First-principles data

compound & symmetry & method & result \\
\hline
AgAu14Ge & Amm2 & r2SCAN meta-GGA & germanium 4p occupation number per atom 2.9; E$_F$-referenced center of mass of the occupied Ge 4p partial DOS -4.09 eV \\
SrIn$_2$CrF$_8$ & P$\bar{1}$, triclinic & r²SCAN+U & fluorine 2p occupation number per atom 5.6; occupied F 2p band center relative to the valence band maximum -4.80 eV \\
Ca$_2$CuIrO$_6$ & P$\bar{1}$, triclinic & r²SCAN+U & copper 3d occupation number per atom 9.2; occupied Cu 3d band center relative to the valence band maximum -3.87 eV; iridium 5d occupation number per atom 6.0; occupied Ir 5d band center relative to the valence band maximum -5.27 eV; oxygen 2p occupation number per atom 5.1; occupied O 2p band center relative to the valence band maximum -3.13 eV \\
Ru$_3$Al$_2$Ge & Cmmm, orthorhombic & r2SCAN meta-GGA & ruthenium 4d occupation number per atom 7.6; E$_F$-referenced center of mass of the occupied Ru 4d partial DOS -2.29 eV; aluminum 3p occupation number per atom 2.0; E$_F$-referenced center of mass of the occupied Al 3p partial DOS -3.95 eV; germanium 4s occupation number per atom 1.2; E$_F$-referenced center of mass of the occupied Ge 4s partial DOS -9.94 eV \\
CdZnO$_2$ & P2$_1$, monoclinic & r2SCAN meta-GGA & cadmium 4d occupation number per atom 9.9; occupied Cd 4d band center relative to the valence band maximum -6.97 eV; zinc 3d occupation number per atom 9.9; occupied Zn 3d band center relative to the valence band maximum -4.66 eV; oxygen 2p occupation number per atom 5.3; occupied O 2p band center relative to the valence band maximum -2.44 eV \\
CaScNi$_2$P$_2$ & P$\bar{3}$m1, trigonal & r2SCAN meta-GGA & scandium 3d occupation number per atom 1.8; E$_F$-referenced center of mass of the occupied Sc 3d partial DOS -2.55 eV; nickel 3d occupation number per atom 9.0; E$_F$-referenced center of mass of the occupied Ni 3d partial DOS -1.95 eV; phosphorus 3p occupation number per atom 4.2; E$_F$-referenced center of mass of the occupied P 3p partial DOS -3.77 eV \\
Cs$_3$WCl$_2$F$_6$ & C2/m, monoclinic & r²SCAN+U & cesium 5p occupation number per atom 6.0; occupied Cs 5p band center relative to the valence band maximum -6.89 eV; tungsten 5d occupation number per atom 2.9; occupied W 5d band center relative to the valence band maximum -5.72 eV; chlorine 3p occupation number per atom 5.8; occupied Cl 3p band center relative to the valence band maximum -0.91 eV \\
BaIn$_4$Ga$_2$ & Cmmm, orthorhombic & r2SCAN meta-GGA & gallium 4s occupation number per atom 1.2; E$_F$-referenced center of mass of the occupied Ga 4s partial DOS -6.14 eV; gallium 4p occupation number per atom 2.3; E$_F$-referenced center of mass of the occupied Ga 4p partial DOS -3.07 eV \\